DFT results

Within r2SCAN+U, K2CeAlSi4O12 (C2/c) is found to have a total magnetic moment per atom of 0.05 μ_B/atom. tetragonal TaNi2Zn (P4/mmm) was studied in r²SCAN, where its N(EF) equals 0.55 per eV per atom. orthorhombic Ca2SnGe (Amm2) was studied in r²SCAN, where its real dielectric function ε1(633 nm) equals 16 and its Im(ε) at 633 nm equals 10. orthorhombic NaBaNdGe3O9 (P212121) was studied in r²SCAN, where its Ge 4p PDOS per atom integrated over occupied states equals 1.0, its Ge 4p-band center vs. VBM (occupied states) equals -3.46 eV, its O 2p PDOS per atom integrated over occupied states equals 5.0 and its O 2p-band center vs. VBM (occupied states) equals -1.70 eV.